DFT results

[DFT-r2SCAN] hexagonal NbN in P-6m2, Pd diffusion by exchange with a vacancy, substitutional on the Nb site, paired with a Nb vacancy, chemical potentials limited by the elemental phases or spontaneous vacancy formation, competing compounds neglected (remark: this method missed its lab check; diffusion in real samples may be far faster): activation energy of diffusion with equilibrium vacancies, Nb-rich = 5.65 eV, activation energy of diffusion with equilibrium vacancies, N-rich = 3.00 eV
[optB86b-vdW on r²SCAN geometries] MoP in P-6m2, Zn migration by the vacancy mechanism, on P's site, paired with a vacancy of P, rich limits set by the pure elements or spontaneous vacancies, ignoring other compounds (remark: the same calculation in r2SCAN missed its lab check; diffusion in real samples may be far faster): activation energy of diffusion with equilibrium vacancies, Mo-rich = 3.69 eV, activation energy of diffusion with equilibrium vacancies, P-rich = 5.06 eV
[DFT-r2SCAN] cubic HfN in Fm-3m, In diffusion by exchange with a vacancy, substitutional on the N site, paired with a N vacancy, chemical potentials limited by the elemental phases or spontaneous vacancy formation, competing compounds neglected (remark: this method missed its lab check; diffusion in real samples may be far faster): activation energy of diffusion with equilibrium vacancies, Hf-rich = 2.80 eV, activation energy of diffusion with equilibrium vacancies, N-rich = 3.69 eV
[optB86b-vdW on r²SCAN geometries] cubic TiC in Fm-3m, Be diffusion by exchange with a vacancy, substitutional on the C site, paired with a C vacancy, chemical potentials limited by the elemental phases or spontaneous vacancy formation, competing compounds neglected (remark: the same calculation in r2SCAN missed its lab check; diffusion in real samples may be far faster): activation energy of diffusion with equilibrium vacancies, Ti-rich = 2.00 eV, activation energy of diffusion with equilibrium vacancies, C-rich = 2.86 eV
[DFT-r2SCAN] trigonal Ta2N in P-31m, Pt diffusion by exchange with a vacancy, substitutional on the Ta site, paired with a Ta vacancy, chemical potentials limited by the elemental phases or spontaneous vacancy formation, competing compounds neglected (remark: this method missed its lab check; diffusion in real samples may be far faster): activation energy of diffusion with equilibrium vacancies, Ta-rich = 5.72 eV, activation energy of diffusion with equilibrium vacancies, N-rich = 4.17 eV
[PBEsol on r²SCAN geometries] orthorhombic Ni2Si in Pnma, Re diffusion by exchange with a vacancy, Ni-substitutional, in a pair with V_Ni, axes chosen so that c > a > b, rich limits at Δμ_i = 0 or zero vacancy formation energy, whichever is reached first, without other compounds (remark: the same calculation in r2SCAN missed its lab check; diffusion in real samples may be far faster): activation energy of diffusion with equilibrium vacancies, Ni-rich = 2.91 eV, activation energy of diffusion with equilibrium vacancies, Si-rich = 1.97 eV
[optB86b-vdW on r²SCAN geometries] cubic Mo3Al in Pm-3n, Sc diffusion by exchange with a vacancy, substitutional on the Mo site, paired with a Mo vacancy, chemical potentials limited by the elemental phases or spontaneous vacancy formation, competing compounds neglected (remark: the same calculation in r2SCAN missed its lab check; an upper bound; diffusion in real samples may be far faster): activation energy of diffusion with equilibrium vacancies, Mo-rich = 6.27 eV, activation energy of diffusion with equilibrium vacancies, Al-rich = 5.96 eV
[RPBE on r²SCAN geometries] trigonal W2C in P-31m, Mn diffusion by exchange with a vacancy, substitutional on the W site, paired with a W vacancy, chemical potentials limited by the elemental phases or spontaneous vacancy formation, competing compounds neglected (remark: the same calculation in r2SCAN missed its lab check; a lower path may be missing; diffusion in real samples may be far faster): activation energy of diffusion with equilibrium vacancies, W-rich = 3.89 eV, activation energy of diffusion with equilibrium vacancies, C-rich = 3.84 eV
[PBEsol on r²SCAN geometries] tetragonal MoSi2 in I4/mmm, Sc diffusion by exchange with a vacancy, substitutional on the Mo site, paired with a Mo vacancy, chemical potentials limited by the elemental phases or spontaneous vacancy formation, competing compounds neglected (remark: the same calculation in r2SCAN missed its lab check; may not be converged with the cell's size; an upper bound; diffusion in real samples may be far faster): activation energy of diffusion with equilibrium vacancies, Mo-rich = 9.78 eV, activation energy of diffusion with equilibrium vacancies, Si-rich = 7.98 eV
[RPBE on r²SCAN geometries] cubic RhAl in Pm-3m, Cd diffusion by exchange with a vacancy, substitutional on the Al site, paired with an Al vacancy, chemical potentials limited by the elemental phases or spontaneous vacancy formation, competing compounds neglected (remark: the same calculation in r2SCAN missed its lab check; diffusion in real samples may be far faster): activation energy of diffusion with equilibrium vacancies, Rh-rich = 1.96 eV, activation energy of diffusion with equilibrium vacancies, Al-rich = 3.55 eV
[optB86b-vdW on r²SCAN geometries] cubic RuSi in Pm-3m, In diffusion by exchange with a vacancy, substitutional on the Si site, paired with a Si vacancy, chemical potentials limited by the elemental phases or spontaneous vacancy formation, competing compounds neglected (remark: the same calculation in r2SCAN missed its lab check; diffusion in real samples may be far faster): activation energy of diffusion with equilibrium vacancies, Ru-rich = 1.98 eV, activation energy of diffusion with equilibrium vacancies, Si-rich = 2.58 eV
[optB86b-vdW on r²SCAN geometries] hexagonal MoC in P-6m2, Cd diffusion by exchange with a vacancy, substitutional on the Mo site, paired with a Mo vacancy, chemical potentials limited by the elemental phases or spontaneous vacancy formation, competing compounds neglected (remark: the same calculation in r2SCAN missed its lab check; diffusion in real samples may be far faster): activation energy of diffusion with equilibrium vacancies, Mo-rich = 8.86 eV, activation energy of diffusion with equilibrium vacancies, C-rich = 8.41 eV